Calculated properties

At the GGA-PBEsol level, the band of the symmetric B-Cl stretch of Cl bonded to B (mixed with the motion of the slab's own bonds; Si-B stretch of B bonded to two Cl and Si; one mode per cell) at the reacting site after the step Si-H* + BCl3 → Si-BCl2* + HCl on Si(100)-(2×1), with one H on each dimer atom (1.2 nm² cell) (remark: not checked against measurements; the product may have lower forms; less sure, as it couples to atoms that were held; rough, from few k-points) shows an infrared intensity (per cell, summed over both in-plane directions) of 3.1 km/mol.